First-principles data

tetragonal ordered Ge0.25Si0.75 (P-4m2, No. 115), Pd(Ge) defect, atomically ordered alloy by r²SCAN => distance from the Pd atom to its nearest neighbour, Si (charge +1) 2.36 Å, displacement of the Pd atom from the lattice site (charge +1) 0.06 Å, distance from the Pd atom to its nearest neighbour, Si (charge 0) 2.34 Å, displacement of the Pd atom from the lattice site (charge 0) 0.05 Å, distance from the Pd atom to its nearest neighbour, Si (charge -1) 2.33 Å, displacement of the Pd atom from the lattice site (charge -1) 0.03 Å